β-Si₃N₄(0001) with a mixed termination of 6.0 NH₂ nm⁻² and 6.0 NH nm⁻², etch step (*N)2(*NH)Si(OH) + HF(g) + H2O(g) → (*N)2SiF(OH)···*NH2 + H2O(g) (HF adding across the Si-N back bond (to *NH), with H2O as the proton's relay), computational cell spanning 1.50 nm² in the surface plane
functional: transition-state theory on r²SCAN+rVV10
remark: this method missed its lab check on barriers; the products lie above the transition state
log10(k/s⁻¹) for barrier crossing from the adsorbed state at 25 °C: -8.0
log10(k/s⁻¹) for barrier crossing from the adsorbed state at 250 °C: 0.5
log10(k/s⁻¹) for barrier crossing from the adsorbed state at 600 °C: 5.0

amorphous indium gallium zinc oxide with an atomic ratio of In:Ga:Zn = 2:3:1, In atom (with a share of the trapped electrons; neighbours O at 2.15, 2.17, 2.18, 2.22 and 2.31 Å; nearest metal Ga at 2.84 Å; 2.53 Å from the defect) at an O vacancy holding one H (charge -1; as H on metal; the missing O was bonded to 1 In and 2 Ga; nearest metals Ga at 1.6 Å, Ga at 2.2 Å, In at 2.5 Å, Ga at 2.7 Å and Ga at 3.5 Å)
functional: HSE06 ΔSCF on r²SCAN geometries
remark: not checked against measurements; a learned potential made the glass; it may ionize in a larger cell; metals trap two of the electrons, and in HSE06 such forms are almost never as stable as charge +1; without the cell's charged background, about 0.2 eV higher per unit of positive charge
In 3d XPS binding energy shift vs. the mean over In atoms in the defect-free film: -0.17 eV

Si₂CN₄ in Aea2, Al atom occupying a C lattice site
functional: r²SCAN with HSE06 band edges
remark: such peaks were too low in GaN; this method missed its lab check on levels
luminescence band maximum for radiative capture of an electron by the defect with charge 0: 2.60 eV

gas-phase reaction ZnH(OEt) → Zn(OEt) + H
functional: CCSD(T)//PBE0-D3(BJ)
BDE at 298 K: 347.2 kJ mol⁻¹